Computed values

With SCAN, we obtain for YScInN3 (space group Imm2) (ε_biax = -1.5% in the (001) plane) a calculated VBM–CBM gap of 1.51 eV.

Calculations on AlB4N3P2 (space group R3m) (-1% biaxial strain in the (0001) plane) with PET-OMAD-S (machine-learned potential) yield a cell volume per atom of 8.9 Å3/atom.